Compound  Space group  System  Functional  Remark  Result
GeMoCSn  No. 25  -  LDA  doubtful: it includes the strain energy of another functional's geometry  formation energy 0.68 eV/atom
Zr3Ni3Sb4  No. 220  at 5 GPa  r2SCAN  -  calculated smallest direct gap 0.815 eV
NaInCl4  R-3m  at 1.5 GPa  PBEsol  doubtful  hole mass (harmonic mean over directions) 1.709 m_e
PbTiCl3I3  -  atomically thin sheet, +0.8% biaxial strain in its plane  HSEsol  -  calculated smallest direct gap 2.278 eV
cubic CsMnF3  Pm-3m  -  PBE+U  not the ground state  volume 17.0 Å³/atom
Cd4P6ICl  C2  -  PW91  doubtful: it includes the strain energy of another functional's geometry  formation energy -0.33 eV/atom
Ge5SiN8  R-3m  +1% biaxial strain in the (10-10) plane  PBEsol  -  volume 9.8 Å³/atom
Mg2Mn3AlTe8  No. 166  -  r2SCAN  -  density of states within about 0.4 eV of the Fermi level 0.299 states/eV per atom; spin polarisation near the Fermi level 93.04 %; largest spin moment on one atom 3.887 μB
VReTe4  -  atomically thin sheet  r2SCAN  -  electron affinity 4.23 eV
Ga3PAs2  No. 25  +3% biaxial strain in the (100) plane  GFN1-xTB (tight binding)  -  volume 24.5 Å³/atom
InAlO3  No. 167  on the lattice of LaAlO3  HSE06@PBE  -  calculated band gap 2.85 eV
Al3BN4  No. 156  at 6 GPa  GW (G0W0 from PBE)  -  calculated smallest direct gap 6.475 eV
KScHf2O6  No. 25  -  PBE  -  electron effective mass 2.42 m_e
PbSnSeTe  No. 123  +3% uniaxial strain along [100]  r2SCAN  -  volume 31.4 Å³/atom
ordered In0.5Al0.5P  No. 156  -  PBE  -  lowest optical phonon at the zone centre (negative if imaginary) 75.40 cm⁻¹; mean electronic relative permittivity 9.253
KBiHf2O6  No. 38  at 15 GPa  PBEsol  -  calculated smallest direct gap 4.114 eV
CuZn4O5  No. 119  -  PBEsol  -  formation energy -1.25 eV/atom
V4CN3  No. 156  -  MACE-MPA-0 (machine-learned potential)  doubtful: it relaxed to a cell whose proportions differ from the given one's by over 8%  volume 10.8 Å³/atom
Al3V3N8  Pm  +0.5% biaxial strain in the (100) plane  PBEsol  -  energy relative to the unstrained cell 0.482 meV/atom; mean in-plane stress, positive in tension 1.353 GPa
In8GeSiO16  No. 2  at 2 GPa  HSE06@PBE  -  calculated smallest direct gap 2.817 eV
CsLuC2O6  C2/c  at 5 GPa  PBEsol  without LO-TO splitting  highest zone-center phonon 1542 cm-1
ordered W0.5Mo0.5O2  No. 113  on the lattice of WHfO4  rVV10+U  -  density of states within about 0.4 eV of the Fermi level 0.328 states/eV per atom; spin polarisation near the Fermi level -54.13 %; largest spin moment on one atom 2.211 μB
ordered Mg0.8Zn0.2Se  No. 87  -  PBE  doubtful  hole mass (harmonic mean over directions) 0.644 m_e
Au4InGe  P-6m2  -  BLYP  -  calculated band gap 0.00 eV
Zr6TiN7  No. 166  +0.5% biaxial strain in the (0001) plane  LDA  -  strain normal to the (0001) plane -0.430 %
ScPb2TaO6  No. 25  +1% biaxial strain in the (001) plane  LAK  -  calculated smallest direct gap 3.277 eV
Sr2TaSnO6  P4/mmm  -  AM05  -  density of states within about 0.2 eV of the Fermi level 0.072 states/eV per atom
cubic SnP  -  -  r2SCAN  -  bulk modulus 81 GPa
W2Mo2Ge3Si5  No. 6  -  PET-MAD-S 1.6 (machine-learned potential)  without LO-TO splitting  highest zone-center phonon 406 cm-1
yavapaiite-type BaGeP2O8  -  -3% uniaxial strain along [100], other dimensions held  PBEsol  -  calculated band gap 4.58 eV
InGaSSe  No. 160  -  PBE+D3(BJ)  -  hole mass (harmonic mean over directions) 0.217 m_e
WC-type NbN  -  -  r2SCAN  -  density of states within about 0.2 eV of the Fermi level 0.084 states/eV per atom